{"compound": "ScAlO3", "space_group": "P21/c", "lab value": "ScAlO3 (orthorhombic perovskite, Pnma): bulk modulus 218 GPa (298 K)", "method": "r²SCAN", "incompressibility [GPa]": 162}
{"compound": "Zn₂W₃O₈", "space_group": "P2₁3, cubic", "method": "r²SCAN+U", "incompressibility [GPa]": 152}
{"compound": "GdAgTi₂O₆", "space_group": "Cmc2₁, orthorhombic", "method": "r²SCAN", "incompressibility [GPa]": 132}
{"compound": "hexagonal U₂Mo", "method": "LDA", "incompressibility [GPa]": 209}
{"compound": "Ba₂SnSbO₆", "space_group": "P4/mmm, tetragonal", "method": "r²SCAN+rVV10", "incompressibility [GPa]": 154}
{"compound": "In₆Sn₅", "space_group": "I4/mmm, tetragonal", "method": "GGA-PBEsol", "incompressibility [GPa]": 51}
{"compound": "LaNiGa₂", "space_group": "Cmmm, orthorhombic", "method": "r²SCAN", "incompressibility [GPa]": 91}
{"compound": "YTiRuO₆", "space_group": "P2₁/c, monoclinic", "method": "r²SCAN", "incompressibility [GPa]": 192}